SiO2/Si(111) stack, O vacancy (charge 0; 1.0 Å into the amorphous SiO2 from the interface; nearest its centre are Si at 1.2 Å, Si at 1.4 Å and O at 2.2 Å) in a stack; PBEsol on HSE06 geometries (remark: atoms' shifts narrowly missed their lab check; one small model of the interface); defect-induced initial-state Si 2p core-level shift for one atom 1.2 Å from the defect center: 0.15 eV; defect-induced initial-state Si 2p core-level shift for one atom 1.4 Å from the defect center: -0.34 eV; defect-induced initial-state O 1s core-level shift for one atom 2.2 Å from the defect center: 0.13 eV; defect-induced initial-state O 1s core-level shift for one atom 2.4 Å from the defect center: 0.10 eV; defect-induced initial-state O 1s core-level shift for one atom 2.5 Å from the defect center: 0.12 eV; defect-induced Si 2p core-level binding energy shift (initial-state approximation, mean of 2 atoms at 3.1 Å from the defect centre): 0.19 eV